Simulation summary

| crystal | symmetry | system | method | remark | ν_res for phonon scattering [THz] |
|---|---|---|---|---|---|
| rhombohedral ZnInGaO4 | R3m, #160 | antimony atom occupying a zinc lattice site, ordered model, q = +1 | r²SCAN + T-matrix | not checked against measurements; the defect's scattering is probably a little low; a weak resonance can come from the cell's size; the real, disordered material conducts heat much less well | 1.3 |